DFT results

* AgC$_{2}$N$_{3}$ in Pnma: HSE12s theoretical band-gap energy 4.9 eV
* GeInSrZn$_{2}$ in I4mm: WC density of states N(E) averaged over approximately E$_{F}$ ± 0.2 eV 0.223 states/eV per atom
* OSc$_{2}$Sn in P6$_{3}$/mmc: MACE-MPA-0 (machine-learned potential) bulk modulus B$_{0}$ 93 GPa
* AuCuNiSn$_{2}$ in P3m1: PET-OMat-S (machine-learned potential) bulk modulus B$_{0}$ 101 GPa
* AsGa$_{5}$N$_{2}$P$_{2}$ in C2, C2 site ordering: PBEsol (remark: doubtful: it relaxed to a cell whose proportions differ from the given one's by over 8%) electron effective mass 0.07 m₀
* TaWIr6 in P-6m2, -1% biaxial strain in the (0001) plane: r2SCAN strain perpendicular to the (0001) plane 0.634 %
* LiRhSbSc in F$\bar{4}$3m: BLYP (remark: without LO-TO splitting) top zone-centre optical mode 338 cm⁻¹
* Hf$_{3}$PdPtZr$_{3}$ in R3: PBEsol density of states N(E) averaged over approximately E$_{F}$ ± 0.2 eV 1.148 states/eV per atom, Voigt–Reuss–Hill shear modulus 33.76 GPa, E$_{VRH}$ 93.74 GPa, C$_{11}$ 182.5 GPa, C$_{12}$ 111.2 GPa, C$_{13}$ 126.4 GPa
* Mg$_{4}$PtRh in Cmmm: r2SCAN cell volume per atom 17 Å³ per atom
* C6H2B2Cl2O4 in P-1: PBEsol+D3(BJ) theoretical direct band gap 3.494 eV
* Ti4MoSi3 in Cmmm, at 2 GPa: PBEsol density of states N(E) averaged over approximately E$_{F}$ ± 0.2 eV 0.882 states/eV per atom
* Mg$_{2}$Pb$_{4}$Se$_{5}$Te in P$\bar{3}$m1: PBEsol Voigt–Reuss–Hill shear modulus 29.31 GPa, E$_{VRH}$ 74.58 GPa, C$_{11}$ 88.14 GPa, C$_{12}$ 32.73 GPa, C$_{13}$ 41.22 GPa